First-principles data

Formula	Symmetry	System	Functional	Tr(κph)/3 at room temperature from the phonon Boltzmann equation at the r2SCAN level, with one atomic species assigned a different mass [W m-1 K-1]	Largest principal value of the r2SCAN BTE lattice thermal conductivity tensor at room temperature with the mass of one element artificially altered [W m-1 K-1]	κ_lat along the lowest-conductivity axis (T = 300 K, BTE, r²SCAN, mass of one atomic species changed) [W m-1 K-1]	Ratio of maximum to minimum directional lattice thermal conductivity at room temperature from the Boltzmann transport equation with r2SCAN and an altered atomic mass for one element	κ_lat (avg., isotopically pure, 300 K, r2SCAN-BTE, mass of one element modified) [W m-1 K-1]	Average frequency-normalised phonon broadening at room temperature from Boltzmann transport in r2SCAN with a modified mass for one element [%]
YDS (Y2Si2O7)	Fd-3m	temperature: 300, mass of: Y, mass: 22.2	Boltzmann equation in r²SCAN, with Y's mass set to 22.2	9.03	9.03	9.03	1.00	9.05	1.96